{"compound": "amorphous mixed oxide of indium, gallium and zinc in the atomic proportions 4:2:3", "system": "O atom (bonded to 2 In, 1 Ga and 1 Zn; 3.16 Å from the defect) at an O vacancy (charge +2; the missing O was bonded to 2 In, 1 Ga and 1 Zn; nearest metals In at 2.1 Å, Zn at 2.3 Å, Ga at 2.5 Å, In at 2.7 Å and In at 3.4 Å)", "method": "r2SCAN", "remark": "not checked against measurements; a learned potential made the glass; without the cell's charged background, about 0.2 eV higher per unit of positive charge; with the core hole its sign may differ", "initial-state O 1s binding-energy shift (relative to its element's mean in the defect-free film) [eV]": 0.53, "initial-state O 1s binding-energy shift (relative to the same atom without the defect) [eV]": 0.28}
{"compound": "a free-standing (011) film of 8 cation layers cut from polar orthorhombic (Pca21) ZrO2", "system": "polar axis c, with 3 HCl taken up on each face per 38 Å² cell", "method": "r2SCAN+rVV10", "remark": "not checked against measurements; it may have no barrier to the lower form; only metastable", "mean bond length of Cl bound to 2 cations (at the polarization's positive face) [Å]": 2.61, "mean Bader charge of Cl bound to 2 cations (at the polarization's positive face) [e]": -0.70}
{"compound": "4H-silicon carbide", "system": "defect pair of a P-for-C substitution and a Cl-for-C substitution, in its lowest form at each charge", "method": "r2SCAN", "remark": "not checked against measurements", "relaxation volume (charge 0) [Å³]": 26.3, "slope of the formation energy with tensile biaxial strain in the (001) plane (charge 0) [meV/%]": -689, "slope of the formation energy with tensile strain under uniaxial stress along [100] (charge 0, minimum over orientations) [meV/%]": -297, "slope of the formation energy with tensile strain under uniaxial stress along [100] (charge 0, maximum over orientations) [meV/%]": -232}
{"compound": "cubic diamond (carbon)", "system": "substitutional In, net spin 1 μB at charge 0 and 0 μB at charge -1", "method": "HSE06 + one-dimensional multiphonon theory", "remark": "from an extrapolated curve; other routes probably dominate; such values missed their lab check badly, and real capture can be far faster", "direct multiphonon capture cross-section at 300 K (hole capture at charge -1) [cm²]": 1.5e-24, "direct multiphonon capture cross-section at 150 K (hole capture at charge -1) [cm²]": 1.7e-24, "direct multiphonon capture cross-section at 450 K (hole capture at charge -1) [cm²]": 3.3e-24, "direct multiphonon capture coefficient at 300 K (hole capture at charge -1) [cm³/s]": 2.2e-17, "activation energy of the capture cross-section near 300 K (hole capture at charge -1) [eV]": 0.03}
{"compound": "surface Al(CH3)2Cl splitting into Al(CH3)Cl and CH3, all adsorbed, on Al/Ir-terminated IrAl(110) precovered with 2.9 PF3 per nm²", "system": "1.02 nm² cell", "method": "harmonic transition-state theory on r2SCAN+rVV10//rev-vdW-DF2", "remark": "the same calculation in rev-vdW-DF2 missed its lab check on clean surfaces' barriers; a bond is so stretched that an adsorbate may be little more than its pieces; it may split as it lands; the saddle has no imaginary mode on a rigid slab; may be too fast, as any rise to the separated fragments isn't counted", "log10 of the forward rate constant in s⁻¹ (200 °C)": 11.8, "log10 of the forward rate constant in s⁻¹ (300 °C)": 12.0, "log10 of the forward rate constant in s⁻¹ (400 °C)": 12.1}
{"compound": "interstitial molecular N2 in amorphous InGaZnO4 quenched at 3 K/ps", "system": "at a site beside a void where it rests at charge 0 as an N2 molecule, with N bonded to no metal, and N bonded to no metal, Fermi level at the conduction band minimum, against N2 gas", "method": "HISS", "remark": "a learned potential made the glass; not checked against measurements; without dispersion; one site in one model; includes a lasting rearrangement of the glass", "formation energy (charge 0) [eV]": 1.35}
{"compound": "AuAl2 (purple plague)", "space_group": "Fm-3m, no. 225", "system": "Al vacancy hopping, self-diffusion, rich limits set by the pure elements or spontaneous vacancies, ignoring other compounds", "method": "RPBE on r2SCAN geometries", "remark": "the same calculation in r2SCAN missed its lab check; diffusion in real samples may be far faster", "activation energy of diffusion with equilibrium vacancies (Au-rich) [eV]": 1.72, "activation energy of diffusion with equilibrium vacancies (Al-rich) [eV]": 2.35}
{"compound": "gaseous GaMe2(CH2tBu)", "system": "name: dimethyl(neopentyl)gallium", "method": "binary-encounter-Bethe (BEB) theory on G0W0 levels//ωB97X-D3(BJ)", "remark": "not checked against measurements", "electron-impact ionization rate coefficient (Maxwellian electrons, kT = 2 eV) [m³/s]": 5.5e-16, "electron-impact ionization rate coefficient (Maxwellian electrons, kT = 3 eV) [m³/s]": 4.7e-15, "electron-impact ionization rate coefficient (Maxwellian electrons, kT = 5 eV) [m³/s]": 3.2e-14, "electron-impact ionization rate coefficient (Maxwellian electrons, kT = 10 eV) [m³/s]": 1.7e-13}
{"compound": "IrAl3", "space_group": "P6_3/mmc, no. 194", "system": "freestanding 0.85-nm-thick (11-20)-oriented thin film, 4 atomic layers", "method": "r2SCAN", "relaxed interlayer spacing (layers 1 and 2 from the top) [Å]": 2.143, "relaxed interlayer spacing (layers 2 and 3 from the top) [Å]": 2.160, "relaxed interlayer spacing (layers 3 and 4 from the top) [Å]": 2.143}
{"compound": "beta-Si3N4", "space_group": "P63/m", "system": "vanadium (V, which isn't a vacancy) on Si's site, charge -1, spin 1, about Cs symmetry, nucleus: Si with 4 N at 1.68 to 1.75 Å, 2.95 Å from the atom with the most spin", "method": "PBEsol on HSE06 geometries", "remark": "the isotropic part lacks core polarization", "isotropic ²⁹Si hyperfine coupling a [MHz]": -15.3, "axial ²⁹Si hyperfine coupling b (A∥ = a + 2b) [MHz]": -0.66}
{"compound": "ordered Hf0.5Zr0.5O2", "space_group": "Pc, no. 7", "system": "defect pair of the H interstitial and a Mg-for-Hf substitution, net spin 1 μB at charge +2 and 0 μB at charge +1, in a metastable form at charge +1", "method": "HISS", "remark": "the host also self-traps holes; such barriers missed their lab check, and real ones can be far lower", "classical capture barrier from the configuration-coordinate curves (hole capture at charge +1) [eV]": 0.03, "Marcus capture barrier (hole capture at charge +1) [eV]": 0.02}
{"compound": "silanol-terminated SiO2(101) in the α-cristobalite structure, αOH = 4.9 OH/nm² (single silanols only)", "system": "reaction O-Si(OEt)3* → O-SiH(OEt)2* + MeCH=O (β-hydride elimination; following O-H* + Si(OEt)4 → O-Si(OEt)3* + EtOH; the grafted Si is bonded to one O of the surface), 1.63 nm² cell", "method": "transition-state theory on ωB97M-V//r2SCAN+rVV10", "remark": "not checked against measurements", "log10 of the rate constant of crossing the barrier in s⁻¹ (100 °C)": -31.2, "log10 of the rate constant of crossing the barrier in s⁻¹ (200 °C)": -21.9, "log10 of the rate constant of crossing the barrier in s⁻¹ (300 °C)": -15.8, "log10 of the rate constant of crossing the barrier in s⁻¹ (400 °C)": -11.5}
{"compound": "gas-phase ion-pair formation e⁻ + PH2(SMe) → PH2⁻ + SMe⁺ (rearranged) + e⁻", "method": "ωB97M-V//ωB97X-D3(BJ)", "remark": "not checked against measurements", "thermochemical threshold energy at 0 K [eV]": 9.38}
{"compound": "bare (111)-oriented Rh", "system": "band of the C-C stretch of CH3 bonded to C (2 modes per cell) at the reacting site after the step ZnEt2 → ZnEt* + Et*, 1.0 nm² cell", "method": "r2SCAN+rVV10", "remark": "such values missed their lab check in r2SCAN+rVV10; the product may have lower forms", "harmonic wavenumber of the band's lowest mode [cm-1]": 1003, "harmonic wavenumber of the band's highest mode [cm-1]": 1015}
{"compound": "amorphous indium-zinc oxide (1:1 In:Zn)", "system": "In atom (bonded to 6 O; 3.45 Å from the defect) at an O vacancy (charge +2; the missing O was bonded to 3 In and 1 Zn; nearest metals Zn at 1.8 Å, In at 2.5 Å, In at 2.7 Å, In at 2.7 Å and Zn at 3.0 Å)", "method": "LAK on r2SCAN geometries", "remark": "such values missed their lab check, which had only other elements; a learned potential made the glass; includes a lasting rearrangement of the glass", "quadrupole coupling C_Q of ¹¹⁵In [MHz]": -264}
{"compound": "adsorbate-free W (110) facet", "system": "surface W atom (bonded to 10 W, and to Si and I of the adsorbate; 0.1 Å above the adsorbate-free surface's top heavy atom; one of 2 alike) beside intact adsorbed SiH2I2, coverage 0.88 per nm²", "method": "PBEsol ΔSCF on r2SCAN+rVV10 geometries", "remark": "its lab check passed, but had no case like this; at best metastable, as a reacted form is lower", "core-level W 4f7/2 binding energy (from the Fermi level, calibrated to one measured line) [eV]": 31.26, "core-level W 4f7/2 binding-energy shift (relative to the substrate's own line) [eV]": -0.13}
{"compound": "NbSi2 (niobium disilicide)", "space_group": "P6_222, no. 180", "system": "C40 structure, in tension along [10-10], other stresses relaxed", "method": "PBEsol", "remark": "not checked against measurements", "engineering tensile strain at the peak stress [%]": 16.4}
{"compound": "CH2CHNH2(ads) on NiAl(100) with Al termination", "method": "rev-vdW-DF2", "remark": "this method missed its lab check", "adsorption energy (negative if bound) [eV]": -2.59, "formation energy (against CH4(g), NH3(g) and H2(g)) [eV]": 0.21}
{"compound": "hydroxylated anatase TiO2(001) slab with 4.7 terminally bound OH per nm² of surface", "system": "C atom (bonded to 2 H and 2 C; one of 2 alike) of intact adsorbed BuPO3H2, coverage 0.78 per nm²", "method": "r2SCAN ΔSCF on r2SCAN+rVV10 geometries", "remark": "its lab check passed, but had no case like this; the real surface's full reconstruction is left out", "core-level C 1s binding energy (from the vacuum level of the adsorbate-free surface, calibrated to one measured line) [eV]": 290.47}
{"compound": "Ta4N3", "space_group": "I4/mmm, no. 139", "system": "Li-for-Ta substitution, vacancy-ordered rock-salt structure, the lowest of the inequivalent sites", "method": "PBEsol on r2SCAN geometries", "remark": "not checked against measurements", "solution energy (against bulk Li and bulk Ta) [eV]": -0.26}
{"compound": "F-terminated wurtzite ZnO(10-10) with 11.9 F/nm²", "system": "ligand transfer F* + SiHCl3 → Cl* + SiHFCl2, which hands Cl to a top Zn atom (originally bonded to 4 F and 1 O), 1.34 nm² cell", "method": "HSE06-D3(BJ)//r2SCAN+rVV10", "remark": "not checked against measurements; the surface is metastable, as it has a lower form", "adsorption energy before reaction (negative if bound) [eV]": -0.55}
{"compound": "Nb2N (diniobium nitride)", "space_group": "P-31m, no. 162", "system": "vacancy-mediated migration of Ca, on Nb's site, paired with a vacancy of Nb", "method": "optB86b-vdW on r2SCAN geometries", "remark": "not checked against measurements", "solute-vacancy binding energy (positive if they attract) [eV]": 0.32}
{"compound": "gaseous MoCl5(SH)", "system": "name: pentachloro(sulfanyl)molybdenum", "method": "G0W0@ωB97X-D3(BJ)//ωB97X-D3(BJ)", "remark": "not checked against measurements", "binding energy of occupied level 7 (counted from the highest, with levels of like energy grouped) [eV]": 13.1, "binding energy of occupied level 8 (counted from the highest, with levels of like energy grouped) [eV]": 14.1, "binding energy of occupied level 9 (counted from the highest, with levels of like energy grouped) [eV]": 14.3, "binding energy of occupied level 10 (counted from the highest, with levels of like energy grouped) [eV]": 14.6, "binding energy of occupied level 11 (counted from the highest, with levels of like energy grouped) [eV]": 14.9, "binding energy of occupied level 12 (counted from the highest, with levels of like energy grouped) [eV]": 15.7}
{"compound": "hexagonal lanthanum oxide", "space_group": "P-3m1, no. 164", "system": "C-for-O substitution, net spin 1 μB at charge +5 and 0 μB at charge +4, in a metastable form at charge +4", "method": "DD-r2SCAN", "remark": "one charge is never the lowest (negative U); an unsure charge correction; the host also self-traps holes; such values missed their lab check", "emission width at 0 K (hole capture at charge +4) [eV]": 0.65}
{"compound": "amorphous mixed oxide of indium, gallium and zinc in the atomic proportions 4:1:1", "system": "O atom (bonded to 2 In and 1 Ga; 3.20 Å from the defect) at interstitial H (charge -1; as H on metal; nearest metals In at 1.8 Å, In at 3.1 Å, In at 3.4 Å, In at 3.5 Å and In at 3.5 Å)", "method": "r2SCAN", "remark": "not checked against measurements; a learned potential made the glass; usually not the lowest form at this charge; without the cell's charged background, about 0.2 eV higher per unit of positive charge; with the core hole its sign may differ", "initial-state O 1s binding-energy shift (relative to its element's mean in the defect-free film) [eV]": -0.14, "initial-state O 1s binding-energy shift (relative to the same atom without the defect) [eV]": -0.17}
{"compound": "amorphous indium-gallium oxide (1:1 In:Ga)", "system": "Ga atom (bonded to 4 O at 1.77 to 1.88 Å), defect-free, quenched sample 8", "method": "r2SCAN with semicore states", "remark": "such values missed their lab check; a learned potential made the glass; the sign means little, as η is near 1", "quadrupole coupling C_Q of ⁷¹Ga [MHz]": 18.9}
{"compound": "the gas-phase dissociation HNiPr2⁺ → NiPr2⁺ (rearranged) + H", "system": "parent molecule: diisopropylamine", "method": "ωB97M-V//ωB97X-D3(BJ)", "remark": "not checked against measurements", "dissociation energy at 0 K [eV]": 0.82}
{"compound": "transfer of one hydrogen atom from CH3CH(CH3)OH* to the surface, leaving CH3CH(CH2)OH*, on Ru(0001) initially covered with 1.9 Cp rings/nm²", "system": "1.59 nm² cell", "method": "harmonic transition-state theory on optB88-vdW//rev-vdW-DF2", "remark": "the same calculation in rev-vdW-DF2 missed its lab check on clean surfaces' barriers; may be too fast, as any rise to the separated fragments isn't counted", "log10 of the forward rate constant in s⁻¹ (200 °C)": 4.7, "log10 of the forward rate constant in s⁻¹ (300 °C)": 6.0, "log10 of the forward rate constant in s⁻¹ (400 °C)": 6.9}
{"compound": "amorphous mixed oxide of indium, gallium and zinc in the atomic proportions 2:1:3", "system": "O vacancy holding one H (charge 0; as H on metal; the missing O was bonded to 1 In and 2 Zn; nearest metals Zn at 1.9 Å, In at 2.2 Å, Zn at 2.2 Å, In at 2.8 Å and Zn at 3.1 Å)", "method": "HSE06 on r2SCAN geometries", "remark": "not checked against measurements; a learned potential made the glass; it may ionize in a larger cell; this form is never the stable one in HSE06", "standard deviation of the whole ESR pattern from In, Ga and H hyperfine splittings [mT]": 17.4, "standard deviation of the whole ESR pattern from In, Ga and H hyperfine splittings (without the nucleus that adds most) [mT]": 15.1, "participation ratio of the spin (as a share of a cell of about 160 atoms)": 0.033}
{"compound": "interstitial N at the (110) twin boundary in MnP-type NiSi", "system": "1.47 solute atoms per nm²", "method": "r2SCAN", "expansion normal to the boundary, relative to the clean one [Å]": 0.11}
{"compound": "4H polytype of SiC (P6₃mc) with thallium substituted for 6.25% of its silicon atoms (3.0×10²¹ dopants per cm³)", "system": "periodic array of neutral dopants, site beside 4 C (hexagonal), at the undoped r2SCAN lattice, site symmetry 3m, no spin-orbit coupling", "method": "LAK on r2SCAN geometries", "remark": "not checked against measurements; another form is close in energy, and other methods may prefer it; its carriers are neither clearly free nor bound", "magnetic moment per dopant [μB]": 0.55, "magnetic moment on Tl [μB]": 0.07, "magnetic moment on Tl's neighbors [μB]": 0.28}
{"compound": "gas-phase ligand-exchange reaction InH(CH3)2 + BH3 → InH2(CH3) + BH2CH3", "method": "ωB97X-D3(BJ)", "reaction entropy at 298 K and 1 bar [J/(mol K)]": 17.0, "zero-point contribution to the reaction enthalpy [kJ/mol]": 0.1}